Computed values

compound; system; theory; remark; log10 of the equilibrium constant at 25 °C
ligand-exchange equilibrium [CrO₂(OH)₂] + C₆H₈O₇ ⇌ [CrO₂(C₆H₇O₇)(OH)] + H₂O in water; ligand, in any protonation state: citrate; LC-ωPBE-D3(BJ)/SMD//B3LYP-D4 with no outer waters; not checked against measurements, and ωB97M-V/SMD's mean absolute error on binding constants is 9.3 log units; -2.5